* (Mg + Sb)-doped rutile TiO2 (16-f.u. cell, Ti sites substituted with 1 Mg and 2 Sb), Cm symmetry, lowest in energy of the configurations tested, zero-stress cell, axes as in ideal rutile (a ≤ b), single domain at constant strain and 0 K: r²SCAN+rVV10 with PBEsol's Born charges and ε∞ (remark: this method missed its lab check; the rutile cell can't hold a distortion that may lower it; a very soft mode makes the permittivity uncertain along one axis; functionals disagree on whether it's polar; the cell is polar, so this may be a frozen ferroelectric's response; its symmetry isn't settled; undoped rutile TiO2 comes out much too soft) lower bound on the mean static permittivity 820, lower bound on the static permittivity along a 980, lower bound on the static permittivity along b 980, static permittivity along c 650